Calculated properties

ZnBe2Te3 (Imm2) | r2SCAN meta-GGA | formation enthalpy -0.49 eV per atom
triclinic LiBeBO$_3$ (P-1) | r²SCAN+rVV10 | shear modulus 54 GPa | Young's modulus E 138 GPa
orthorhombic OsS$_2$ (Pnnm), (101)-oriented surface | r2SCAN meta-GGA | ionization energy 4.75 eV
trigonal BaTiTeO$_6$ (P-31c) | the study of doping limits (r²SCAN, against HSE06's band edges) | p-type doping limit relative to the valence band maximum 2.11 eV